{"formula": "ClCs₆F₃H₂", "sg": "C2/m", "xc": "r2SCAN+rVV10", "ΔE(VB1–VB2) [eV]": 0.00}
{"formula": "CaLa4Se5", "sg": "I4/m", "xc": "r2SCAN+rVV10", "C11 [GPa]": 153, "C12 [GPa]": 39.7, "C13 [GPa]": 18.9, "C33 [GPa]": 179, "C44 [GPa]": 20.6, "C66 [GPa]": 40.2}
{"formula": "pyrochlore Ho₂O₇Ti₂", "xc": "r2SCAN", "ΔE(VB1–VB2) [eV]": 0.00}
{"formula": "Cs3Rb2TlCl6", "sg": "C2/m", "xc": "r2SCAN+rVV10", "C44 [GPa]": 18.7, "C55 [GPa]": 5.6, "C66 [GPa]": 4.0, "C15 [GPa]": 6.7, "C25 [GPa]": -3.8, "C35 [GPa]": -3.4}
{"formula": "InPd₆Ta", "sg": "P4/mmm", "xc": "r2SCAN", "average partial charge on tantalum by Bader partitioning [e]": 1.65, "average partial charge on palladium by Bader partitioning [e]": -0.41, "average partial charge on indium by Bader partitioning [e]": 0.79}
{"formula": "Cs₃F₉NpRb₂", "sg": "P3̄m1", "xc": "r2SCAN+U", "magnetization [T]": 0.092}
{"formula": "Ag₂O₈PdS₂", "sg": "P1̄", "xc": "r2SCAN", "effective electron mass at 18° to the [110] direction [m_e]": 4.0, "effective electron mass at 2° to the [11̄0] direction [m_e]": 7.7, "conduction-band effective mass normal to the (001) plane [m_e]": 41}
{"formula": "IrSc₃Te₂Zr₃", "sg": "P6̄2m", "xc": "r2SCAN", "occupation n_3d per Sc atom": 1.9, "DOS-weighted average of E − E_F over occupied Sc 3d states [eV]": -1.94, "occupation n_4d per Zr atom": 3.3, "DOS-weighted average of E − E_F over occupied Zr 4d states [eV]": -1.92, "occupation n_5d per Ir atom": 8.0, "DOS-weighted average of E − E_F over occupied Ir 5d states [eV]": -3.17}
{"formula": "Bi₂FeTb₆", "sg": "P6̄2m", "xc": "r2SCAN+rVV10", "occupation n_5d per Tb atom": 2.2, "DOS-weighted average of E − E_F over occupied Tb 5d states [eV]": -1.64, "occupation n_3d per Fe atom": 6.6, "DOS-weighted average of E − E_F over occupied Fe 3d states [eV]": -2.60, "occupation n_6s per Bi atom": 1.6, "DOS-weighted average of E − E_F over occupied Bi 6s states [eV]": -11.35}
{"formula": "Cl₆CuK₂Yb", "sg": "Fm3̄m", "xc": "r2SCAN+rVV10", "magnetic moment at the Yb site [μ_B]": 0.61, "magnetic moment at the Cu site [μ_B]": 0.28}
{"formula": "Ca(VO)₂(PO₄)₂·4H₂O", "sg": "P1", "xc": "r2SCAN+U", "hole effective mass at 15° from the a axis [m_e]": 3.8, "m_h* (16° from b) [m_e]": 4.4}
{"formula": "Ge₄Pt₃Y₂Zn", "sg": "P4̄m2", "xc": "r2SCAN", "Pt–Ge nearest-neighbor distance [Å]": 2.43, "Zn–Ge nearest-neighbor distance [Å]": 2.55, "Y–Ge nearest-neighbor distance [Å]": 3.12}